compound  space group  case  method  remark  result
TiNbRu₂  P4/mmm  -  DFT-PBEsol  -  density of states within about 0.2 eV of the Fermi level 0.806 states/eV per atom; shear modulus (Hill average) 83.05 GPa; Young's modulus (Hill average) 223.8 GPa; elastic constant C11 368.0 GPa; elastic constant C12 170.0 GPa; elastic constant C13 196.4 GPa
CrMnIrSi  -  (110) film, about 8 Å thick, with V for the outermost Cr  SOGGA  doubtful  density of states within about 0.2 eV of the Fermi level 0.773 states/eV per atom; spin polarisation near the Fermi level 12.88 %; largest spin moment on one atom 3.077 μB